r2SCAN gives CrB-type calcium monosilicide (r²SCAN geometry, c < a < b setting) an average carrier speed at the Fermi level of 4.67 ×10⁵ m/s.
r2SCAN+rVV10 predicts that the reaction Si-C + H2 → Si-H + H-C of one molecule with one Si-C bond in organosilicate glass (SiCOH) with CH2 as a quarter of its bridges (modelled as Si32C16O48H32) (at one 1.88 Å bond picked as typical, with the attacked Si bonded to 2 O and 2 C, and the leaving C to 2 H and 2 Si at angles of 107°, 108° and 118° to the bond) (remark: the glass is a bond-switching model) has a ZPE correction to the energy of the reactant complex (relative to the isolated molecule and pristine glass) of 0.04 eV and a reaction-energy zero-point correction ΔZPE (free gas and pristine glass as reference) of 0.29 eV.